Computed values

Calculations on a (001) slab of CdTe (cadmium telluride) in Pbca (8.0 Å film) with HSE06 yield a surface energy γ of 0.23 J/m2.

With rev-vdW-DF2, we obtain for a (100) slab of SnInRh2 in I4/mmm (8.7 Å film) (remark: doubtful: it includes the strain energy of another functional's geometry) a surface energy γ of 1.09 J/m2.